First-principles data

cubic ReO3 in Pm-3m, V substituting for Re, 1 in 8 by RPBE (remark: doubtful) => substitution energy -1.40 eV
orthorhombic SnSi5Ge6 in Pmm2, bismuth replacing germanium (Bi_Ge) (site 4 of 4), 1/12 substitution by PET-OMAD-S (machine-learned potential) => substitution energy 1.13 eV
cubic CsCl in Pm-3m, bromine replacing chlorine (Br_Cl), 1/16 substitution by PBEsol (remark: doubtful: it includes the strain energy of another functional's geometry) => substitution energy 0.24 eV
trigonal Sn2SiGe3 in P3m1, indium replacing tin (In_Sn) (next to 3 Ge and 1 Si), 1/8 substitution by r2SCAN => substitution energy 0.25 eV
AlB2-type YSi2, indium replacing silicon (In_Si), 1/16 substitution by PBEsol => substitution energy 0.61 eV
monoclinic ordered Cd0.75Zn0.25S0.75Se0.25 in Pm, silver replacing zinc (Ag_Zn), 1/4 substitution by SevenNet-l3i5 (machine-learned potential) => substitution energy 1.69 eV
tetragonal ordered W0.5Mo0.5O3 in P4mm, tantalum replacing tungsten (Ta_W), 1/4 substitution by PBEsol (remark: doubtful) => substitution energy -0.44 eV
hexagonal Ga2Y in P6/mmm, lithium replacing gallium (Li_Ga), 1/16 substitution by r2SCAN (remark: doubtful: it includes the strain energy of another functional's geometry) => substitution energy 1.70 eV